Simulation summary

crystal, symmetry, case, observed, theory, remark, result
perovskite SrHfO3 with 1 La and 1 Na both substituting for Sr per 8 formula units, -, "most stable configuration found, stress-free, Pm symmetry, pseudocubic setting (a ≤ b ≤ c)", -, PBEsol, not checked against measurements, "a 4.060 Å; lattice constant b 4.062 Å; c 4.066 Å; cell volume per formula unit 67.04 Å3; average bond angle at the anions bridging octahedra 155.2 deg; largest deviation of α, β or γ from 90° 0.5 deg"
"layered hexagonal phase of Al0.75Sc0.25N with hafnium on 6.25% of the cation sites and a compensating cation-vacancy concentration of 2.08% of those sites, constrained to stay flat", -, "lattice-matched in plane to wurtzite (0001), biaxially strained by +1%, one SQS supercell (Al32Sc12Hf3N48)", -, LDA, not checked against measurements, lattice constant a 3.291 Å; lattice parameter c 4.377 Å
layered hexagonal (held flat) GaN with Ca on 16.7% of the cation sites and Si on 16.7% of the cation sites, -, "clamped to the wurtzite phase's (0001) plane at +2% biaxial strain, one quasi-random Ga32Ca8Si8N48 cell", -, LDA, not checked against measurements, lattice constant a 3.272 Å; lattice parameter c 4.780 Å
"sphalerite-structure AlN:(Be,Si) with 25 at.% Be and 25 at.% Si relative to all cations", -, "zero pressure, one Al24Be12Si12N48 SQS", -, PBEsol, not checked against measurements, lattice constant a 4.230 Å
perovskite modification of GdScO3, -, "(110) film, +2% biaxial epitaxial strain, Pnma, apc ≤ bpc", -, PBEsol, not checked against measurements, "a 3.920 Å; lattice constant b 3.920 Å; c 4.018 Å; cell volume per formula unit 61.66 Å3; average bond angle at the anions bridging octahedra 141.0 deg; largest deviation of α, β or γ from 90° 2.9 deg"
layered hexagonal (held flat) GaN with As on 4.17% of the anion sites, -, "Ga48N46As2 supercell, cell shape and volume relaxed to zero stress", -, LDA, not checked against measurements, lattice constant a 3.301 Å; lattice parameter c 4.808 Å
zincblende AlN with 8.33% of the cations replaced by Ti and 8.33% of the anions by C, -, "zero pressure, one Al44Ti4C4N44 SQS", -, r²SCAN+rVV10, not checked against measurements, lattice constant a 4.400 Å
layered hexagonal (held flat) AlN with Zn on 8.33% of the cation sites and Hf on 8.33% of the cation sites, -, "clamped to the wurtzite phase's (0001) plane at +3% biaxial strain, one quasi-random Al40Zn4Hf4N48 cell", -, LDA, not checked against measurements, lattice constant a 3.238 Å; lattice parameter c 4.324 Å
layered hexagonal (held flat) AlN with Li on 12.5% of the cation sites and Ta on 12.5% of the cation sites, -, "stress-free, one quasi-random Al36Li6Ta6N48 cell", -, r2SCAN, not checked against measurements, lattice constant a 3.353 Å; lattice parameter c 4.241 Å
"GaN:In (16.7 cat%), layered hexagonal structure with the layers fixed flat", -, "lattice-matched in plane to wurtzite (0001), biaxially strained by -1%, one SQS supercell (Ga40In8N48)", -, r2SCAN, not checked against measurements, lattice constant a 3.212 Å; lattice parameter c 5.438 Å
anatase TiO2 co-doped with 1 In and 1 Sb on Ti sites per 16 formula units, -, "minimum-energy configuration among those examined, symmetry P1, at zero applied stress, ideal anatase axes ordered a ≤ b", -, r²SCAN+rVV10, not checked against measurements, "a 3.792 Å; lattice constant b 3.803 Å; c 9.680 Å; cell volume per formula unit 34.91 Å3; largest deviation of α, β or γ from 90° 0.1 deg"
planar-constrained hexagonal h-AlN with 25% of the cations replaced by Zn and 8.33% by Mo, -, "zero pressure, one Al32Zn12Mo4N48 SQS", -, LDA, not checked against measurements; an electronic state is unsure, lattice constant a 3.314 Å; lattice parameter c 4.271 Å
Li/Si co-doped rocksalt AlN with 12.5% Li and 25% Si on the cation sites, -, "zero pressure, one Al30Si12Li6N48 SQS", -, r2SCAN, not checked against measurements, lattice constant a 4.009 Å
TiO2 in the rutile structure with Gd on 1 of the Ti sites and H on 1 of the interstitial sites in 16 formula units, -, "minimum-energy configuration among those examined, no residual stress, sp. gr. P1, rutile parent-cell axes (a ≤ b)", -, LDA, not checked against measurements; the rutile cell can't hold a distortion that may lower it, "a 4.533 Å; lattice constant b 4.626 Å; c 2.966 Å; cell volume per formula unit 31.09 Å3; largest deviation of α, β or γ from 90° 0.8 deg"
zinc-blende-type Zn0.67Mg0.33O alloyed with Sr at a cation fraction of 4.17%, -, "zero pressure, one Zn30Mg16Sr2O48 SQS", -, r2SCAN, not checked against measurements, lattice constant a 4.590 Å
wurtzite-structure ZnO with 12.5% cation-site occupancy by scandium and 6.25% charge-compensating metal-site vacancies, -, "zero pressure, one Zn39Sc6O48 SQS", -, r²SCAN+rVV10, -, lattice constant a 3.276 Å; lattice parameter c 5.091 Å
"ZnO:Ca (25 cat%), layered hexagonal structure with the layers fixed flat", -, "lattice-matched in plane to wurtzite (0001), biaxially strained by +3%, one SQS supercell (Zn36Ca12O48)", -, PBEsol, not checked against measurements, lattice constant a 3.466 Å; lattice parameter c 4.688 Å
"layered hexagonal phase of Zn0.67Mg0.33O with scandium on 8.33% of the cation sites and a compensating cation-vacancy concentration of 4.17% of those sites, constrained to stay flat", -, "zero pressure, one Zn26Mg16Sc4O48 SQS", -, LDA, not checked against measurements, lattice constant a 3.420 Å; lattice parameter c 4.311 Å
layered hexagonal (held flat) Zn0.67Mg0.33O with S on 2.08% of the anion sites, -, "zero pressure, one Zn32Mg16O47S SQS", -, LDA, not checked against measurements, lattice constant a 3.413 Å; lattice parameter c 4.342 Å
ZnO in the zinc blende structure with Se on 8.33% of anion sites, -, "Zn48O44Se4 supercell, cell shape and volume relaxed to zero stress", -, PBEsol, not checked against measurements, lattice constant a 4.629 Å
"perovskite BaTiO3:La,Ga (1 La_Ba + 1 Ga_Ti per 8 f.u.)", -, "unstressed R3m structure, one quasi-random configuration, a ≤ b ≤ c in pseudocubic notation", -, PBEsol, not checked against measurements, "a 3.970 Å; lattice constant b 3.970 Å; c 3.970 Å; cell volume per formula unit 62.58 Å3; average bond angle at the anions bridging octahedra 173.8 deg; largest deviation of α, β or γ from 90° 0.1 deg"
"(Ca, Zr)-codoped w-GaN with Ca on 16.7% and Zr on 16.7% of cation sites", -, "(0001) film, -2% biaxial strain, one Ga32Ca8Zr8N48 SQS", -, PBEsol, not checked against measurements, lattice constant a 3.289 Å; lattice parameter c 5.400 Å
"ZnO:Co (8.33 cat%), layered hexagonal structure with the layers fixed flat", -, "zero pressure, one Zn44Co4O48 SQS", -, LDA, not checked against measurements, lattice constant a 3.370 Å; lattice parameter c 4.409 Å
AlN, F-43m, -, "a = 4.38 Å (zincblende, metastable polytype)", r2SCAN, -, a 4.367 Å
Ca/Ge co-doped rocksalt AlN with 25% Ca and 25% Ge on the cation sites, -, "zero pressure, one Al24Ca12Ge12N48 SQS", -, r²SCAN+rVV10, not checked against measurements, lattice constant a 4.375 Å
planar-constrained hexagonal h-GaN with 8.33% of the cations replaced by Be and 8.33% by Hf, -, "zero pressure, one Ga40Be4Hf4N48 SQS", -, r2SCAN, not checked against measurements, lattice constant a 3.296 Å; lattice parameter c 4.791 Å
"Li-doped Zn0.67Mg0.33O in the planar-constrained layered hexagonal phase (4.17% cation substitution, compensating vacancies at 2.08% of O sites)", -, "zero pressure, one Zn30Mg16Li2O47 SQS", -, PBEsol, not checked against measurements, lattice constant a 3.453 Å; lattice parameter c 4.334 Å
"Li-doped Zn0.67Mg0.33O in the planar-constrained layered hexagonal phase (8.33% cation substitution, compensating vacancies at 4.17% of O sites)", -, "zero pressure, one Zn28Mg16Li4O46 SQS", -, LDA, not checked against measurements, lattice constant a 3.416 Å; lattice parameter c 4.269 Å
Be/Ti co-doped rocksalt GaN with 16.7% Be and 16.7% Ti on the cation sites, -, "zero pressure, one Ga32Be8Ti8N48 SQS", -, r²SCAN+rVV10, not checked against measurements, lattice constant a 4.206 Å
In/Lu co-doped rocksalt AlN with 8.33% In and 8.33% Lu on the cation sites, -, "zero pressure, one Al40In4Lu4N48 SQS", -, LDA, not checked against measurements, lattice constant a 4.147 Å
anatase TiO2 with 1 Nd for Ti and 1 F for O in 16 formula units, -, "lowest arrangement found, stress-free, space group P1, the ideal anatase cell's axes a ≤ b", -, r²SCAN+rVV10, not checked against measurements, "a 3.778 Å; lattice constant b 3.802 Å; c 9.879 Å; cell volume per formula unit 35.47 Å3; largest deviation of α, β or γ from 90° 0.2 deg"
(001)-stacked superlattice of perovskite-structured SrTiO3 and SrHfO3, -, "1/3 superlattice, fully relaxed, space group Pc, pseudocubic axes with a ≤ b", -, r²SCAN+rVV10, not checked against measurements, "a 4.046 Å; lattice constant b 4.046 Å; c 4.027 Å; cell volume per formula unit 65.90 Å3; average bond angle at the anions bridging octahedra 159.9 deg; largest deviation of α, β or γ from 90° 0.1 deg"